We ran GGA-PBE on ScRuB4 in Cmmm and found that its mean atomic volume is 9.5 Å^3/atom. We ran r²SCAN+D4 on SiSCl2 in C2/m and found that its mean atomic volume is 27.0 Å^3/atom. We ran r²SCAN+rVV10 on Pt2SeBr2 in Immm and found that its mean atomic volume is 25.4 Å^3/atom. We ran r²SCAN on CsKCdO2 in P21/c and found that its mean atomic volume is 21.2 Å^3/atom. When EuMgAu in #62 is calculated with GGA-PBE, the mean atomic volume is 25.2 Å^3/atom. We ran r²SCAN+rVV10 on cubic perovskite RbPbF3 and found that its mean atomic volume is 21.7 Å^3/atom. When BiPd2AuO6 in #65 is calculated with r²SCAN+rVV10, the mean atomic volume is 12.7 Å^3/atom. We ran r²SCAN on Sr4Ni3C5 in #12 and found that its mean atomic volume is 17.7 Å^3/atom.